Computed values

SevenNet-l3i5 (machine-learned potential) gives tetragonal Pb4CdSeTe4 (I4/mmm, no. 139) a shear modulus (VRH average) of 18.59 GPa, a VRH Young's modulus of 46.70 GPa, an elastic tensor component C11 of 58.98 GPa, an elastic tensor component C12 of 36.32 GPa, an elastic tensor component C13 of 2.45 GPa and an elastic tensor component C33 of 86.51 GPa.

PET-OMat-S (machine-learned potential) predicts that orthorhombic Ti6CrOsRu4 (Immm, no. 71) has a shear modulus (VRH average) of 91.46 GPa, a VRH Young's modulus of 237.9 GPa, an isotropic Poisson ratio (VRH) of 0.301, a polycrystalline longitudinal elastic wave velocity vl of 6.009 km/s, a transverse sound velocity vt of the polycrystalline aggregate of 3.209 km/s and an elastic Debye temperature θD of 437.2 K.

MACE-MPA-0 (machine-learned potential) predicts that monoclinic Pd4In2SnSb (Pm, no. 6) (remark: doubtful: it relaxed to a cell whose proportions differ from the given one's by over 8%) has a shear modulus (VRH average) of 24.67 GPa, a VRH Young's modulus of 66.60 GPa, an isotropic Poisson ratio (VRH) of 0.350, a polycrystalline longitudinal elastic wave velocity vl of 3.360 km/s, a transverse sound velocity vt of the polycrystalline aggregate of 1.615 km/s and an elastic Debye temperature θD of 200.3 K.

LDA gives tetragonal AgIn3As2S2 (P-4m2, no. 115) a shear modulus (VRH average) of 20.80 GPa, a VRH Young's modulus of 56.36 GPa, an elastic tensor component C11 of 103.9 GPa, an elastic tensor component C12 of 38.34 GPa, an elastic tensor component C13 of 54.99 GPa and an elastic tensor component C33 of 78.18 GPa.

PET-OMAD-S (machine-learned potential) predicts that Cu8Si (I4/mmm) has a shear modulus (VRH average) of 49.15 GPa, a VRH Young's modulus of 132.7 GPa, an elastic tensor component C11 of 244.3 GPa, an elastic tensor component C12 of 71.13 GPa, an elastic tensor component C13 of 128.3 GPa and an elastic tensor component C33 of 178.7 GPa.

PET-OMat-S (machine-learned potential) predicts that tetragonal Pt6CdAl (P4/mmm, no. 123) (in the Pt6InAl lattice) has a shear modulus (VRH average) of 50.53 GPa, a VRH Young's modulus of 139.2 GPa, an elastic tensor component C11 of 222.0 GPa, an elastic tensor component C12 of 174.8 GPa, an elastic tensor component C13 of 165.9 GPa and an elastic tensor component C33 of 238.8 GPa.

PBEsol predicts that monoclinic K2Se5 (dipotassium pentaselenide) (C2/m, no. 12) has a shear modulus (VRH average) of 11.38 GPa, a VRH Young's modulus of 29.08 GPa, an isotropic Poisson ratio (VRH) of 0.277, a polycrystalline longitudinal elastic wave velocity vl of 3.019 km/s and a transverse sound velocity vt of the polycrystalline aggregate of 1.677 km/s.

HSE06 gives monoclinic Ag4Sn (C2/m, no. 12) a shear modulus (VRH average) of 24.18 GPa, a VRH Young's modulus of 66.13 GPa, an isotropic Poisson ratio (VRH) of 0.368, a polycrystalline longitudinal elastic wave velocity vl of 3.443 km/s, a transverse sound velocity vt of the polycrystalline aggregate of 1.575 km/s and an elastic Debye temperature θD of 198.9 K.

PBEsol predicts that hexagonal CePtSi (P63/mmc, no. 194) has a shear modulus (VRH average) of 43.91 GPa, a VRH Young's modulus of 117.9 GPa, an elastic tensor component C11 of 231.8 GPa, an elastic tensor component C12 of 140.2 GPa, an elastic tensor component C13 of 89.56 GPa and an elastic tensor component C33 of 121.9 GPa.

PET-OMat-S (machine-learned potential) predicts that Co2MgSi (Fm-3m) has a shear modulus (VRH average) of 82.37 GPa, a VRH Young's modulus of 211.5 GPa, an elastic tensor component C11 of 247.6 GPa, an elastic tensor component C12 of 121.0 GPa, an elastic tensor component C44 of 98.23 GPa and an isotropic Poisson ratio (VRH) of 0.284.

PET-OMat-S (machine-learned potential) predicts that cubic Tm3PbGe (Pm-3m, no. 221) has a shear modulus (VRH average) of 29.34 GPa, a VRH Young's modulus of 74.43 GPa, an elastic tensor component C11 of 147.3 GPa, an elastic tensor component C12 of 6.69 GPa, an elastic tensor component C44 of 14.83 GPa and an isotropic Poisson ratio (VRH) of 0.268.

PET-OMAD-S (machine-learned potential) predicts that orthorhombic La3CP (Cmcm, no. 63) has a shear modulus (VRH average) of 35.75 GPa, a VRH Young's modulus of 91.60 GPa, an isotropic Poisson ratio (VRH) of 0.281, a polycrystalline longitudinal elastic wave velocity vl of 4.218 km/s, a transverse sound velocity vt of the polycrystalline aggregate of 2.328 km/s and an elastic Debye temperature θD of 271.0 K.

SevenNet-0 (machine-learned potential) predicts that hexagonal Y3CoGaS7 (P63, no. 173) has a shear modulus (VRH average) of 24.81 GPa, a VRH Young's modulus of 65.16 GPa, an elastic tensor component C11 of 84.67 GPa, an elastic tensor component C12 of 39.21 GPa, an elastic tensor component C13 of 43.19 GPa and an elastic tensor component C33 of 106.5 GPa.

SevenNet-0+D3(BJ) (machine-learned potential) gives HfSn4Se10 (P-3m1) (remark: doubtful: it relaxed to a cell whose proportions differ from the given one's by over 8%) a shear modulus (VRH average) of 15.14 GPa, a VRH Young's modulus of 39.98 GPa, an elastic tensor component C11 of 89.01 GPa, an elastic tensor component C12 of 36.95 GPa, an elastic tensor component C13 of 20.36 GPa and an elastic tensor component C33 of 38.21 GPa.

PET-OMat-S (machine-learned potential) predicts that cubic TaCoSi (F-43m, no. 216) has a shear modulus (VRH average) of 97.11 GPa, a VRH Young's modulus of 249.4 GPa, a relative energy vs. the Pnma polymorph of 105.3 meV/atom, an isotropic Poisson ratio (VRH) of 0.284, a polycrystalline longitudinal elastic wave velocity vl of 5.678 km/s and a transverse sound velocity vt of the polycrystalline aggregate of 3.119 km/s.

MACE-MPA-0 (machine-learned potential) gives monoclinic BiSbSe3 (Cm, no. 8) a shear modulus (VRH average) of 8.76 GPa, a VRH Young's modulus of 22.49 GPa, a maximum zone-centre phonon frequency ω_max of the modelled cell of 202.8 1/cm, a total-energy difference E − E(ordered P21/m) of -3.295 meV/atom, an isotropic Poisson ratio (VRH) of 0.284 and a polycrystalline longitudinal elastic wave velocity vl of 2.215 km/s.

SevenNet-l3i5 (machine-learned potential) predicts that orthorhombic Cs3NaS4 (Immm, no. 71) has a shear modulus (VRH average) of 7.86 GPa, a VRH Young's modulus of 19.77 GPa, an isotropic Poisson ratio (VRH) of 0.257, a polycrystalline longitudinal elastic wave velocity vl of 2.788 km/s, a transverse sound velocity vt of the polycrystalline aggregate of 1.594 km/s and an elastic Debye temperature θD of 158.4 K.

PET-OMAD-S (machine-learned potential) predicts that SrAg2SeTe (P3m1) has a shear modulus (VRH average) of 10.11 GPa, a VRH Young's modulus of 28.34 GPa, an elastic tensor component C11 of 75.77 GPa, an elastic tensor component C12 of 38.05 GPa, an elastic tensor component C13 of 34.29 GPa and an elastic tensor component C33 of 69.63 GPa.

r2SCAN gives Mn3NP (Cmcm) (remark: doubtful) a shear modulus (VRH average) of 82.70 GPa, a VRH Young's modulus of 201.1 GPa, an isotropic Poisson ratio (VRH) of 0.216, a polycrystalline longitudinal elastic wave velocity vl of 5.978 km/s, a transverse sound velocity vt of the polycrystalline aggregate of 3.599 km/s and an elastic Debye temperature θD of 534.2 K.

PET-OMAD-S (machine-learned potential) predicts that trigonal PbSi3CGe3 (P3m1, no. 156) has a shear modulus (VRH average) of 44.85 GPa, a VRH Young's modulus of 112.5 GPa, an elastic tensor component C11 of 139.8 GPa, an elastic tensor component C12 of 48.61 GPa, an elastic tensor component C13 of 34.69 GPa and an elastic tensor component C33 of 170.8 GPa.

PET-OMat-S (machine-learned potential) gives tetragonal Zr6In2N (P4/mmm, no. 123) a shear modulus (VRH average) of 44.84 GPa, a VRH Young's modulus of 118.8 GPa, an elastic tensor component C11 of 169.5 GPa, an elastic tensor component C12 of 90.40 GPa, an elastic tensor component C13 of 90.62 GPa and an elastic tensor component C33 of 140.9 GPa.

PET-OMat-S (machine-learned potential) gives rhombohedral TaCrW2C3 (R3m, no. 160) a shear modulus (VRH average) of 111.4 GPa, a VRH Young's modulus of 297.0 GPa, an elastic tensor component C11 of 485.9 GPa, an elastic tensor component C12 of 200.5 GPa, an elastic tensor component C13 of 221.2 GPa and an elastic tensor component C33 of 409.6 GPa.

MACE-MPA-0 (machine-learned potential) predicts that tetragonal Ta3Mn2Pd (P4/mmm, no. 123) has a shear modulus (VRH average) of 72.91 GPa, a VRH Young's modulus of 195.7 GPa, an elastic tensor component C11 of 334.1 GPa, an elastic tensor component C12 of 133.8 GPa, an elastic tensor component C13 of 153.7 GPa and an elastic tensor component C33 of 308.5 GPa.

SevenNet-l3i5 (machine-learned potential) gives trigonal Mg2Y3Ga (P-3m1, no. 164) a shear modulus (VRH average) of 17.79 GPa, a VRH Young's modulus of 47.51 GPa, an elastic tensor component C11 of 78.71 GPa, an elastic tensor component C12 of 38.60 GPa, an elastic tensor component C13 of 27.26 GPa and an elastic tensor component C33 of 88.75 GPa.